compound; symmetry; system; functional; remark; result; lab value
La10Sn4O3; I4/mmm; -; the Boltzmann equation for a metal (on r2SCAN's electron-phonon coupling, with PBEsol's spin-orbit correction); -; "r2SCAN electron mean free path at 300 K, including any spin-orbit correction 2.3 nm; phonon-limited electrical resistivity at 300 K 88.89 μΩ-cm; 300 K resistivity of 8-nm-wide square nanowires from r2SCAN, corrected for spin-orbit interaction where applicable 75.2 μΩ-cm; r2SCAN Drude scattering time τ of electrons at 300 K, including any SOC correction 5.7 fs; r2SCAN electrical resistivity anisotropy ratio (max/min, including any SOC correction) 3.89; lowest principal value of ρe-ph at 300 K from r2SCAN with any correction for spin-orbit interaction 66.88 μΩ-cm"; -
monoclinic CoAs2; -; -; hybrid DFT (HSE06); -; calculated smallest valence-to-conduction band separation at the same k-point 0.39 eV; band gap = 0.35 eV (thermal gap, approximate)
Ba2Zn3As2O2; I4/mmm, tetragonal; -; DFT (r2SCAN); -; incompressibility 70 GPa; -
Ta2NbC3; Immm, orthorhombic; -; DFT (r2SCAN); -; incompressibility 330 GPa; -
La4GeTe3; Cmmm, orthorhombic; -; DFT (r2SCAN); -; E_f -1.7 eV atom⁻¹; -
Mo6Co7; R-3m, rhombohedral; -; DFT (r2SCAN); -; "density 9.84 g/cm³; energy above the lowest-energy combination of other phases 83 meV per atom; cohesive energy 5.06 eV atom⁻¹; density of states at the Fermi energy 0.86 per eV per atom"; -
CaPtAl6; P4/mmm, tetragonal; -; Eliashberg theory (on r2SCAN's linear response, with PBEsol's spin-orbit correction); -; "γ (r2SCAN, with SOC correction if any) 7.96 mJ/(mol K²); Tc (anisotropic Eliashberg, r2SCAN, any SOC correction included) 0.0 K; λ 0.34; Tc (isotropic Migdal–Eliashberg) 0.0 K; electron–phonon coupling constant times mean square phonon energy (r2SCAN, including any spin–orbit correction) 258 meV²; α²F-weighted log-average phonon energy from r2SCAN, including any correction for SOC 20.0 meV"; -
SmBS3; Pna21; -; hybrid DFT (HSE06); 4f levels left out; "calculated smallest valence-to-conduction band separation at the same k-point 3.39 eV; calculated electronic band gap Eg with SOC included 3.28 eV"; -
La3ZnSi3; Cmcm; (130) surface; DFT (r2SCAN); -; surface energy σ 0.9 J m-2; -
Cu2CdGeSe2S2; C2, monoclinic; -; r2SCAN+rVV10; without LO-TO splitting; ω_max(Γ) 360 cm-1; -
YSc2O4; Pm; (201) surface; DFT (r2SCAN); -; surface energy σ 1.2 J m-2; -
MnFeGaO4; Imma, orthorhombic; temperature: 300; Boltzmann equation in PET-OMat, on a structure that the potential relaxed and DFT didn't; without scattering by spins; "lattice thermal conductivity κb at 300 K from BTE calculations with an ML potential 12.25 W/m·K; κph ∥ c (300 K, BTE, ML potential) 12.54 W/m·K"; -
HfTa3C2; P-3m1; (10-13) surface; DFT (r2SCAN); -; work function 3.8 eV; -
LiScS2; R-3m, rhombohedral; -; hybrid DFT (HSE06); -; calculated VBM–CBM gap 2.5 eV; -
LiTiVO4; P43, tetragonal; -; r2SCAN+U; -; "largest atomic magnetic moment 1.48 μ_B; Js 0.00 T; energy gain of the FM state over the most stable alternative spin configuration -5 meV per magnetic atom"; -
calcite-type GaBO3; -; -; hybrid DFT (HSE06); -; E_f -2.2 eV atom⁻¹; -